α-PbO2 (space group Pbcn), (010) surface, 14.8 Å film | HSE12s | electron affinity χ 7.5 eV
AuSbTe2 (space group Cmmm, #65) | PBEsol | N(E) within ~0.4 eV of EF 0.474 states/eV per atom
Hf2V3Fe (space group R-3m, #166) | WC | N(E) within ~0.4 eV of EF 1.036 states/eV per atom
Zr2TiVC4 (11-20) (space group R3m, #160), thickness t = 7.9 Å | LDA (remark: doubtful: it includes the strain energy of another functional's geometry) | surface energy 3.4 J m-2
ordered In0.5Al0.5P0.5Sb0.5 (11-20) (space group P3m1, #156), thickness t = 8.5 Å | r2SCAN | electron affinity χ 3.8 eV
NbMo2 (space group Fd-3m, #227) | r2SCAN | N(E) within ~0.4 eV of EF 1.011 states/eV per atom
In3GaAl3N7 (space group Cm), neutral Ga-on-Al antisite (site 3 of 3), 42-atom cell | HISS | calculated maximum gap around the Fermi energy 2.843 eV | calculated energy of the lowest unoccupied state relative to the highest occupied state 2.843 eV
CoVO4 (100) (space group Cmcm, #63), thickness t = 8.1 Å | HSE06 (remark: doubtful) | maximum local spin moment 0.761 μB
TaSn2S4Se2 (space group C2/m, #12) | HSE06+D3(BJ) (remark: doubtful: it includes the strain energy of another functional's geometry) | formation energy per atom -0.7 eV per atom
Pd2Au3CuSn6 (space group C2/m, #12) | PET-OMat-S (machine-learned potential) (remark: without LO-TO splitting) | top zone-centre optical mode 198 cm-1
Cs2SrSn2Se4 (010) (space group C2/m, #12), thickness t = 4.2 Å | PBEsol+D3 (remark: doubtful: the cells may differ in a second way, such as a distortion that only some of them made, so their differences needn't come from the stated change) | calculated VBM–CBM gap 1.3 eV
calcium hexafluorotitanate (CaTiF6) (space group Fm-3m, #225), (001) surface, thickness t = 12.3 Å | PBEsol | surface energy 0.3 J m-2
MnFe11Ir4 (space group Pm-3m) | OFR2 | N(E) within ~0.4 eV of EF 0.803 states/eV per atom | spin polarization around the Fermi energy 9.86 % | maximum local spin moment 3.148 μB
WTi3O8 (space group C2/m, #12), neutral V_Ti (site 2 of 2), 36-atom supercell, referenced to the pure elements | HSE06 (remark: doubtful: it includes the strain energy of another functional's geometry) | energy of formation 3.8 eV
SrCa2N2 (space group P-3m1, #164) | PBEsol (remark: without LO-TO splitting) | top zone-centre optical mode 396 cm-1
LiRuO3 (11-20) (space group R3c, #161), thickness t = 7.5 Å | MS-PBEl | vacuum work function 5.5 eV
ordered HgS0.5Se0.5 (110) (space group I-42d, #122), thickness t = 12.7 Å | HSE06 | electron affinity χ 4.8 eV
C15 NbCo2, vanadium substitutional on Co, substituted fraction x = 1/16 | r2SCAN (remark: doubtful: the average over energy may be far from the value at the Fermi level itself, and can even change the other way) | N(E) within ~0.4 eV of EF 1.347 states/eV per atom
Sc4PdIn3 (space group P4/mmm, #123) | PET-OMAD-S (machine-learned potential) | formation energy per atom -0.6 eV per atom
RuAl2 (space group Fddd, #70) | r2SCAN | formation energy per atom -0.8 eV per atom
HgIn4As4Se (11-20) (space group R3m, #160), thickness t = 6.5 Å | HSE06 | calculated minimum vertical band gap 1.455 eV
Mg3La4Co2 (110) (space group P2/m, #10), thickness t = 9.9 Å | PBEsol | N(E) within ~0.2 eV of EF 0.969 states/eV per atom
Ag3Sn (0001) (space group P6_3/mmc, #194), thickness t = 4.7 Å | r2SCAN (remark: doubtful: the k-mesh, or the interpolation on it, may be too coarse) | N(E) within ~0.2 eV of EF 0.439 states/eV per atom
Pb3SSeTe (space group C2/m) | PBEsol (remark: doubtful: the gap is so narrow that the bands may be inverted) | electron effective mass m* 0.12 m₀